Formula, Symmetry, System, Method, Surface energy [J m⁻²]
CuPS, Pnma, (111) surface, r2SCAN meta-GGA, 0.58
Y4Tc6RuRh, P-3m1, (0001) surface, r2SCAN meta-GGA, 1.89
TiAl7, P4/mmm, (001) surface, r2SCAN meta-GGA, 1.02
Mn₃Fe, Pmmm, (010) surface plane, r2SCAN meta-GGA, 1.84